Simulation summary

crystal, case, functional, remark, result
monoclinic (P21/c) Hf0.5Zr0.5O2 with Be on 3.12% of the cation sites and compensating vacancies on 1.56% of the O sites, "clamped to the polar phase's (111) plane at 0% biaxial strain, in its own lowest orientation, one quasi-random Zr16Hf15BeO63 cell", r2SCAN+rVV10, the monoclinic phase is strongly distorted, effective coordination number of Be 3.0; mean bond length of Be 1.577 Å; effective coordination number of Hf 6.1; mean bond length of Hf 2.112 Å; effective coordination number of Zr 6.2; mean bond length of Zr 2.131 Å
NaCl-type MgO–BeO superlattice with (001) orientation, "4 and 2 cation planes in turn, stress-free, space group Pmn21", r2SCAN+rVV10, not checked against measurements; the rock-salt cell is probably only metastable, effective coordination number of Be 3.6; largest displacement of Be from its ideal site 0.58 Å; largest displacement of O from its ideal site 0.38 Å
TiO₂ rutile with mixed substitutional and interstitial Be doping (1 Ti-site Be and 1 Be_i per 16 f.u.), "minimum-energy configuration among those examined, no residual stress, sp. gr. C2/m", r2SCAN+rVV10, not checked against measurements; the rutile cell is partly reconstructed; the rutile cell can't hold a distortion that may lower it, effective coordination number of Be 3.8; largest displacement of O from its ideal site 0.27 Å
wurtzite BeO doped with 4.17% Mg on the cation sites, "zero stress, one Be₄₆Mg₂O₄₈ special quasirandom structure (SQS)", r2SCAN+rVV10, -, effective coordination number of Be 4.0; mean bond length of Be 1.648 Å; effective coordination number of Mg 4.0; mean bond length of Mg 1.868 Å; effective coordination number of O 3.9; mean bond length of O 1.651 Å
cell of 16 MgO formula units in the NaCl structure with 3 Be substituting for Mg, "lowest-energy arrangement identified, zero stress, space group Cm (No. 8)", r2SCAN+rVV10, not checked against measurements, effective coordination number of Be 3; largest displacement of Be from its ideal site 0.70 Å; largest displacement of O from its ideal site 0.23 Å
cell of 16 MgO formula units in the NaCl structure with 1 Be substituting for Mg, "epitaxial (001) film at -1% misfit strain, monoclinic Cm", r2SCAN+rVV10, not checked against measurements, effective coordination number of Be 3; largest displacement of Be from its ideal site 0.54 Å; largest displacement of O from its ideal site 0.14 Å
rutile TiO2 with 1 Be for Ti and 1 O vacancy in 16 formula units, "lowest arrangement found, stress-free, space group P1", r2SCAN+rVV10, not checked against measurements; the rutile cell is partly reconstructed; the rutile cell can't hold a distortion that may lower it, effective coordination number of Be 3.7; largest displacement of Be from its ideal site 1.50 Å; largest displacement of O from its ideal site 0.28 Å
t-ZrO₂:Be (P42/nmc) with 3.12% Be on the cation sublattice and 1.56% charge-compensating V_O on the O sublattice, "coherent with the (111) plane of the polar phase at -2% biaxial strain, in its own most stable orientation, one SQS supercell (Zr₃₁BeO₆₃)", r2SCAN+rVV10, -, effective coordination number of Be 3.9; mean bond length of Be 1.672 Å; effective coordination number of Zr 6.6; mean bond length of Zr 2.143 Å; effective coordination number of O 3.2; mean bond length of O 2.119 Å